First-principles data

Q: What does r2SCAN+D3(BJ)-ATM give for As(P) (6-fold site) in KZn4P3 (space group R-3m) (1 out of 12)?
A: The substitution energy E_sub is 0.05 eV.

Task: estimate the DFT-PBEsol result for In(Mg) in MgZrCo4 (space group F-43m) (1 out of 4).
Answer: substitution energy E_sub 0.01 eV

Task: estimate the DFT (LDA) result for Ti(W) in tetragonal WO3 (space group P4/ncc) (1 out of 8) (remark: doubtful: it includes the strain energy of another functional's geometry).
Answer: substitution energy E_sub 1.46 eV

Task: estimate the r2SCAN+rVV10 result for Cu(Zr) in polar orthorhombic ZrO2 (1 out of 8) (remark: doubtful: it includes the strain energy of another functional's geometry).
Answer: substitution energy E_sub 11.93 eV